DFT results

CH3O3PSn [P21/c] by r²SCAN+rVV10 shifted to the HSE06 gap → refractive index at 589 nm for light polarized along b 1.79, refractive index at 20° from [001] at a wavelength of 589 nm 1.79, principal refractive index at 589 nm (30° from a) 1.81
RbOsO₄F [No. 12] by r²SCAN shifted to the HSE06 gap → principal refractive index at 589 nm (8° from a) 1.76, refractive index at 589 nm for light polarized along b 1.77, refractive index at 589 nm approximately along c* 1.78
Co2F5 [P-1] by r²SCAN+U shifted to the HSE06 gap → refractive index at 38° from [001] at a wavelength of 589 nm 1.71, principal refractive index at 589 nm (20° from a) 1.80, n(589 nm) at 18° from the b axis 1.84
C₁₁H₉Cl₂N₃O [No. 2] by r²SCAN+rVV10 shifted to the HSE06 gap → n(589 nm) at 13° from the b axis 1.67, refractive index at 46° from [001] at a wavelength of 589 nm 1.91, principal refractive index at 589 nm (35° from a) 1.99